Calculated properties

| compound | space group | system | theory | electronic density of states near the Fermi level (within about 0.4 eV) [states/eV per atom] |
|---|---|---|---|---|
| Ba6PtAu2P | R3 | neutral Au vacancy (site 2 of 2), 40-atom cell | SG4 | 0.792 |
| La3Al2I2 | P-1 | neutral Al-on-I antisite (next to 5 La), 28-atom cell | HSE06 hybrid DFT | 0.531 |
| Sn3NbS8 | - | two-dimensional structure | HSE06 hybrid DFT | 0.137 |
| tetragonal Zn2AgMg | I-4m2 | - | r2SCAN+SOC | 0.233 |